Simulation summary

crystal & system & functional & remark & change from spin-orbit coupling in the Fermi level's depth in the band (undoped host with as many holes in rigid bands) [eV] \\
\hline
bulk AlAs (F-43m) in which 3.12% of the aluminum sites are occupied by cadmium (impurity density 6.8×10²⁰ cm⁻³) & periodic neutral impurities, r2SCAN lattice of the undoped host & r2SCAN meta-GGA & not checked against measurements & 0.077 \\